Simulation summary

Q: What does DFT (PBEsol) give for Ga3AlPAs3 in R3m?
A: The lowest ω$_{opt}$(Γ) (< 0 if imaginary) is 49.62 1/cm.